According to DFT-HSE06, tetragonal CaScAu₄ (P4/mmm) (remark: doubtful: it includes the strain energy of another functional's geometry) has a ΔH_f of -0.70 eV atom⁻¹.
According to MACE-MPA-0 (machine-learned potential), tetragonal MoWIr₂Rh₆Ni₆ (I4̄2m) has a ΔH_f of -0.03 eV atom⁻¹.
According to DFT (LDA), monoclinic HfTiNi₂SiGe (Cm) (remark: doubtful: it includes the strain energy of another functional's geometry) has a ΔH_f of -0.81 eV atom⁻¹.
According to SevenNet-0+D3(BJ) (machine-learned potential), monoclinic Bi₂Si₂O₇ (C2/m) has a ΔH_f of -2.21 eV atom⁻¹.